According to HSE06, CoGe2 (C2/m) has a density of states within about 0.2 eV of the Fermi level of 0.326 states/eV per atom.
According to PBEsol, Ru2PtPdNi4 (Pmm2) (+2% biaxial strain in the (010) plane) has a density of states within about 0.2 eV of the Fermi level of 1.766 states/eV per atom, an energy relative to the unstrained cell of 8.613 meV/atom and a mean in-plane stress, positive in tension of 5.513 GPa.
At the PBEsol level, Hf2V2C3 (#12) shows a density of states within about 0.2 eV of the Fermi level of 0.409 states/eV per atom.
At the optPBE-vdW level, C15 LuNi2 shows a density of states within about 0.2 eV of the Fermi level of 0.658 states/eV per atom, a shear modulus (Hill average) of 48.89 GPa, a Young's modulus (Hill average) of 129.9 GPa, an elastic constant C11 of 173.5 GPa, an elastic constant C12 of 102.4 GPa and an elastic constant C44 of 60.48 GPa.
At the r2SCAN level, CoIn8 (#189) shows a density of states within about 0.2 eV of the Fermi level of 0.432 states/eV per atom.
At the HSE06 level, PbZn4S5 (#139) shows a density of states within about 0.2 eV of the Fermi level of 0.057 states/eV per atom.
At the PBEsol level, Cu3Sn (P63/mmc) (+4.5% shear strain between [0001] and [11-20]) shows a density of states within about 0.2 eV of the Fermi level of 0.282 states/eV per atom, an energy relative to the unstrained cell of 5.772 meV/atom and a shear stress of 2.858 GPa.
According to HSE06, BaAg2As2 (#139) (+1.6% uniaxial strain parallel to [001]) has a density of states within about 0.2 eV of the Fermi level of 0.256 states/eV per atom.
At the PBEsol+U level, CuMg3O4 (R-3m) (on the lattice of CdMg3O4) shows a density of states within about 0.2 eV of the Fermi level of 0.494 states/eV per atom, a spin polarisation near the Fermi level of -100 % and a largest spin moment on one atom of 0.526 μB.
At the vdW-DF3-opt1 level, Cu2HgGeSTe3 (#8) shows a density of states within about 0.2 eV of the Fermi level of 0.075 states/eV per atom.
At the BEEF-vdW level, TiBi2Sb (Cmc21) (on the lattice of HfBi2Sb) shows a density of states within about 0.2 eV of the Fermi level of 0.624 states/eV per atom.
According to LDA+SOC, Co3Ni (#166) (+1.5% equibiaxial strain in (0001)) has a density of states within about 0.2 eV of the Fermi level of 1.207 states/eV per atom, a largest spin moment on one atom of 1.563 μB and a largest orbital moment on one atom, in size of 0.071 μB.
At the PBEsol+SOC level, PuRu (Pm-3m) (+0.8% uniaxial strain along [110]) (remark: doubtful) shows a density of states within about 0.2 eV of the Fermi level of 2.428 states/eV per atom, a largest spin moment on one atom of 4.218 μB and a largest orbital moment on one atom, in size of 1.861 μB.
According to HSE06, Sc4TiCd5 (#123) (+1% equibiaxial strain in (110)) has a density of states within about 0.2 eV of the Fermi level of 0.538 states/eV per atom, a spin polarisation near the Fermi level of -5.29 % and a largest spin moment on one atom of 1.182 μB.
At the vdW-DF-cx level, MnCo3Fe2Ni2 (P-4m2) (on the lattice of MnCo3Pt2Ni2) shows a density of states within about 0.2 eV of the Fermi level of 1.097 states/eV per atom, a spin polarisation near the Fermi level of -51.68 % and a largest spin moment on one atom of 3.274 μB.
At the MS1 level, VPt2Se3Te3 (#8) shows a density of states within about 0.2 eV of the Fermi level of 0.325 states/eV per atom, a spin polarisation near the Fermi level of 20.09 % and a largest spin moment on one atom of 1.833 μB.
At the r2SCAN level, Ti4N3 (#139) (at 7.5 GPa) shows a density of states within about 0.2 eV of the Fermi level of 0.515 states/eV per atom.
According to LDA, Re5Ni (#123) (using the Mn5Ni cell parameters) has a density of states within about 0.2 eV of the Fermi level of 0.696 states/eV per atom.
According to r2SCAN, A15 Nb3Pt has a density of states within about 0.2 eV of the Fermi level of 1.263 states/eV per atom, a shear modulus (Hill average) of 88.40 GPa, a Young's modulus (Hill average) of 233.6 GPa, an elastic constant C11 of 398.6 GPa, an elastic constant C12 of 126.9 GPa and an elastic constant C44 of 65.85 GPa.
At the WC level, PtCu3 (Pmm2) shows a density of states within about 0.2 eV of the Fermi level of 0.364 states/eV per atom.
According to r2SCAN, Hf4N5 (#12) has a density of states within about 0.2 eV of the Fermi level of 0.171 states/eV per atom.
At the r2SCAN-L level, Ca2MgNi4Sn3 (#115) shows a density of states within about 0.2 eV of the Fermi level of 0.644 states/eV per atom.
According to rev-vdW-DF2, GeSbTe3 (#160) (+4.5% equibiaxial strain in (0001)) has a density of states within about 0.2 eV of the Fermi level of 0.710 states/eV per atom and a mean in-plane stress, positive in tension of 1.013 GPa.
At the r2SCAN+SOC level, VCu (#123) (using the VNi cell parameters) shows a density of states within about 0.2 eV of the Fermi level of 1.008 states/eV per atom.